DFT results

[SevenNet-l3i5 (machine-learned potential)] MgZn7O8 (C2/m), neutral vacancy on the O sublattice (site 1 of 4), 48-atom supercell, elemental reference states: formation enthalpy = 4.6 eV